Crystal  Symmetry  Case  Theory  Remark  Result
reduction of aqueous [GeF2(OH)2(H2O)2] by 2 electrons and 2 H⁺ to give [GeF2(H2O)] and 3 H2O  -  -  PBE0-D3(BJ)/SMD//B3LYP-D4 with no outer waters  the same calculation in ωB97M-V/SMD missed its lab check; the method's mean absolute error on like measurements is 0.38 V  standard reduction potential vs SHE 0.07 V
InAl3P4  P-43m  interstitial O, an ordered alloy  DD-RSH-CAM  this charge state isn't settled  distance from the O atom to its nearest neighbour, P (charge +2) 1.65 Å; distance from the O atom to its nearest neighbour, P (charge 0) 1.58 Å; distance from the O atom to its nearest neighbour, Al (charge -2) 1.86 Å
bond-breaking step HCOOH* → CHOH* + oxygen adatom on molybdenum (110) with a preadsorbed N(CH3)2 density of 4.5 nm⁻²  -  1.12 nm² of surface per periodic cell  harmonic transition-state theory on RPBE//rev-vdW-DF2  the layer rearranges into a higher form than its reference, and a lower one may exist; any barrier to entering the layer is left out  log10 of the reaction probability per collision from the gas (300 °C, if the layer doesn't block it) -10.5
amorphous-phase Ga2O3  -  reaction Ga-O + H2 → Ga-H + H-O of one molecule with one Ga-O bond, one 1.78 Å bond screened for low saddle-point and product energies, nearest neighbours 4 O for the attacked Ga and 2 Ga for the leaving O, whose bond angle is 140°  rev-vdW-DF2 on r2SCAN+rVV10 geometries  barely checked against measurements; a learned potential made the glass; probably about 0.2 eV too low, to judge by coupled cluster on molecules; the search is unsure in glasses with a metal; reducing the cations instead may be far more favourable; the attacked bond doesn't fully break  transition-state energy (relative to the free gas and the empty glass) 0.68 eV; activation barrier (from the molecule's lowest state beside the bond) 0.32 eV
Si3N4/GaN (polar faces)  -  N atom (bonded to 1 N at 1.52 Å, 2 Si at 1.90 to 1.92 Å and 1 Ga at 2.14 Å; 0.0 Å from the defect's centre; 1.4 Å into the amorphous Si3N4 from the interface at the Ga face (0001) of GaN) at an N dangling bond (backed by two Si and one Ga) (charge +1; 1.4 Å into the amorphous Si3N4 from the interface at the Ga face (0001) of GaN) in a stack  PBEsol ΔSCF on HSE06 geometries  atoms' shifts narrowly missed their lab check; one small model of the interface  core-level N 1s binding-energy shift (relative to the same atom without the defect) 1.77 eV; initial-state part of the N 1s shift (relative to the same atom without the defect) 2.28 eV; final-state (screening) part of the N 1s shift (relative to the same atom without the defect) -0.51 eV
V_O defect in the interface region of SiO2 on Ge(001)  -  2-coordinated site (all Si) in amorphous SiO2, 2.8 Å away from interface 2  HISS  one site in one model; one charge is only metastable; not converged with the cell's size; the same calculation in HSE06 missed its lab check  transition level above valence band of Ge (+2/+1) -0.17 eV; transition level above valence band of Ge (+2/0) -0.91 eV
As dangling bond (backed by one Al, one Ga and one In) with added O near the interface of Al2O3 on As-terminated In0.5Ga0.5As(001)  -  In0.5Ga0.5As side of interface 2 with Al2O3 (lower In0.5Ga0.5As(001) face, As-terminated), distance 0.8 Å  DFT (r2SCAN)  one site in one model; the defect moves or rebonds away from this site; the site was built around H, so may be tight; a lower structure may be missing; the passivant also bonds to other atoms; not checked against measurements  binding energy (positive if bound) relative to a free O atom (charge +1 before and after) 6.10 eV; binding energy (positive if bound) relative to a free O atom (Fermi level at the VBM of In0.5Ga0.5As) 6.10 eV; binding energy (positive if bound) relative to a free O atom (Fermi level at mid-gap of In0.5Ga0.5As) 6.10 eV
product complex of the gas-phase ligand exchange Ir(Me-amd)(CO)2 + AlH3 → IrH(CO)2 + AlH2(Me-amd)  -  singlet; Me-amd: N,N'-dimethylacetamidinate  ωB97X-D3(BJ)  -  entropy at 298 K and 1 bar relative to the separated reactants -166.6 J/(mol K); Ir-Al distance (additional bond between the two reactants) 2.45 Å; Ir-Al Mayer bond order (additional bond between the two reactants) 0.74; total Hirshfeld charge on the first reactant's atoms 0.16 e
chemisorbed atomic H on an Ru(10-15) surface carrying 1.8 × 10¹⁴ cyclohexa-1,3-diene molecules per cm²  -  1.69 nm² cell, chd: 1,3-cyclohexadiene  rev-vdW-DF2  this method missed its lab check on clean surfaces; the clean surface's cell may differ in width  change in adsorption energy from the clean surface (positive if weaker) 0.00 eV
adsorbate-free rutile-type TiO2(110)  -  ordered monolayer of the phosphonic acid C11H25O3P (R-PO(OH)2 → RPO3H* + H*, R = undecyl, H* on a surface anion), molecular coverage 3.49 nm⁻², 2 per periodic cell  r2SCAN+rVV10 on rev-vdW-DF2 geometries  not checked against measurements; sensitive to the slab's thickness; protons moved, so the layer isn't quite the equation's product  reaction energy per molecule (from the uncoated surface and the gas, negative if favourable) -3.45 eV
α-AlF3(01-12) at its sixfold site  -  ligand transfer F* + HCOOH → HCOO* + HF, which hands HCOO to a top Al atom (originally bonded to 6 F), 1.92 nm² cell  r2SCAN+rVV10  not checked against measurements  adsorption energy before reaction (negative if bound) -2.17 eV; reaction energy (from the separated reactants to the separated products) -1.12 eV
4H-SiC(0001) with one OH on every top-layer Si atom  -  ordered monolayer of the aminosilane C6H17NSi (O-H* + R-SiMe2(NMe2) → O-SiMe2R* + HNMe2, R = ethyl), molecular coverage 3.05 nm⁻², 1 per periodic cell  rev-vdW-DF2  this kind of calculation missed its lab check; on the hexagonally stacked one of this polytype's two terraces; such changes were mostly too negative; the uncoated slab has two close forms, which differ in work function  change in work function on coating (the step in the vacuum level, with no band bending) -0.10 eV